r2SCAN+rVV10 predicts that Ge2TeSe in R3m has an rms vibrational amplitude of germanium along a single axis at T = 0 K of 0.049 Å, an rms vibrational amplitude of tellurium along a single axis at T = 0 K of 0.042 Å and an rms vibrational amplitude of selenium along a single axis at T = 0 K of 0.049 Å.
DFT-r2SCAN gives rhombohedral Cu3NbSSe3 in R3m, #160 an rms vibrational amplitude of copper along a single axis at T = 0 K of 0.051 Å, an rms vibrational amplitude of niobium along a single axis at T = 0 K of 0.034 Å, an rms vibrational amplitude of selenium along a single axis at T = 0 K of 0.043 Å and an rms vibrational amplitude of sulfur along a single axis at T = 0 K of 0.050 Å.
r2SCAN+U gives W3O8 in Pbam an rms vibrational amplitude of tungsten along a single axis at T = 0 K of 0.026 Å and an rms vibrational amplitude of oxygen along a single axis at T = 0 K of 0.055 Å.
DFT-r2SCAN gives rhombohedral ordered ZnSe0.5S0.5 in R3m, #160 an rms vibrational amplitude of zinc along a single axis at T = 0 K of 0.048 Å, an rms vibrational amplitude of selenium along a single axis at T = 0 K of 0.041 Å and an rms vibrational amplitude of sulfur along a single axis at T = 0 K of 0.050 Å.
DFT-r2SCAN predicts that tetragonal RbS4Y in P4/nbm, #125 has an rms vibrational amplitude of rubidium along a single axis at T = 0 K of 0.054 Å, an rms vibrational amplitude of yttrium along a single axis at T = 0 K of 0.040 Å and an rms vibrational amplitude of sulfur along a single axis at T = 0 K of 0.053 Å.
DFT-r2SCAN gives trigonal Be2MgP2 in P-3m1, #164 an rms vibrational amplitude of magnesium along a single axis at T = 0 K of 0.060 Å, an rms vibrational amplitude of beryllium along a single axis at T = 0 K of 0.070 Å and an rms vibrational amplitude of phosphorus along a single axis at T = 0 K of 0.047 Å.
r2SCAN+U predicts that Cs3NiF7 in P4/mbm has an rms vibrational amplitude of cesium along a single axis at T = 0 K of 0.049 Å, an rms vibrational amplitude of nickel along a single axis at T = 0 K of 0.043 Å and an rms vibrational amplitude of fluorine along a single axis at T = 0 K of 0.073 Å.
r2SCAN+rVV10 gives K3Au3As2 in R-3m an rms vibrational amplitude of potassium along a single axis at T = 0 K of 0.068 Å, an rms vibrational amplitude of gold along a single axis at T = 0 K of 0.041 Å and an rms vibrational amplitude of arsenic along a single axis at T = 0 K of 0.046 Å.